Q: What does transition-state theory on r²SCAN+rVV10 give for dichlorobis(cyclopentadienyl)hafnium adsorbed on a-SiO₂ with an OH site density of 4.1 sites/nm² (at a gas pressure of 10 Pa, in a 1.45 nm² simulation cell) (remark: not checked against measurements; one patch of a glass that a learned potential made; the reference surface relaxed to a lower form; the slab has a lower form)?
A: The log10 θ_mol,eq (fractional, non-reactive) at 250 °C is -2.7.